CdHg₃S₂Te₂ (R3m) by DFT-PBEsol → elastic constant C44 11.68 GPa, VRH Poisson's ratio 0.366, speed of sound (longitudinal, polycrystalline) 3.024 km/s, transverse elastic wave velocity in the polycrystal 1.388 km/s, Debye temperature derived from elastic moduli 150.5 K
WSnS₄ (Cm), two-dimensional (2D) nanosheet, 3L by DFT-HSE06 → near-Fermi-level density of states (DOS, window half-width ≈ 0.2 eV) 0.186 states/eV per atom
Mg₅In(100) surface (Amm2), 6.5 Å thick layer by DFT-r2SCAN → surface energy γ 0.76 J/m^2
α-Li₂O, Ni_{Li}, 1 out of 32 by DFT-HSE06 → theoretical occupied-unoccupied gap 2.248 eV, cell spin magnetic moment 1 Bohr magnetons, maximum atom-resolved spin moment 0.955 Bohr magnetons
Fe₂CoGaC (P2/m), S_{C}, 1 out of 6 by DFT-PBEsol → energy of substitution 1.15 eV
AlZrTaO₆ (P4₂nm) by DFT-HSE06 → average volume per atom 11.1 Å3/atom
ZrTi₃C₂S₂(112̄0) surface (P3m1), 4.8 Å thick layer by DFT-PBEsol → mean nearest-neighbor separation 2.168 Å, film thickness (nucleus to nucleus) 3.850 Å, shortest interatomic distance d_min 2.020 Å
Au₄Ag (I4/m) by r2SCAN+SOC → near-Fermi-level density of states (DOS, window half-width ≈ 0.4 eV) 0.271 states/eV per atom
Ag3Sn (P63/mmc), neutral Sn-on-Ag antisite, 24-atom cell, Sn-rich by DFT-r2SCAN → formation energy 0.86 eV
NaBa₃BiO₆ (R3̄c), N_{O}, 1 out of 24 by DFT-PBEsol → cell spin magnetic moment 1 Bohr magnetons, maximum atom-resolved spin moment 0.711 Bohr magnetons
TiSi₄C₅ (Cm), V_{C}× (site 4 of 5), 30-atom simulation cell, with respect to the elemental phases by DFT-PBEsol (remark: doubtful) → formation energy 2.62 eV
Zr₄GaCo (I422) by MACE-MPA-0 (machine-learned potential) → incompressibility 103 GPa
BeCdGeO₄ (I4̄), Bi_{Ge}, 1 out of 5 by DFT-r2SCAN → lattice constant a 4.884 Å, c lattice constant 7.355 Å, mean distance between the dopant and its 4 nearest neighbours 2.102 Å, relative change in volume per atom 3.765 %
Ti4Pd4Zn (I4/mmm), (001) surface, 5.7 Å film by DFT-PBEsol → surface energy γ 2.03 J/m^2
Cs₂SnCl₆ (P3̄m1), Csᵢ×, calculated in a cell of 27 atoms by DFT-HSE06 → theoretical maximum gap around the Fermi energy 2.467 eV, theoretical occupied-unoccupied gap 0.885 eV, cell spin magnetic moment 1 Bohr magnetons, maximum atom-resolved spin moment 0.296 Bohr magnetons; vs measured: undoped Cs2SnCl6 (vacancy-ordered double perovskite, Fm-3m): band gap = 3.9 eV
hcp Ni by r2SCAN+rVV10 → near-Fermi-level density of states (DOS, window half-width ≈ 0.4 eV) 1.405 states/eV per atom, electron spin polarization in an energy window around EF -78.20 %, maximum atom-resolved spin moment 0.720 Bohr magnetons; vs measured: Ni (fcc, Fm-3m): ordered moment = 0.6 μB (for Ni, 0 K, neutron diffraction)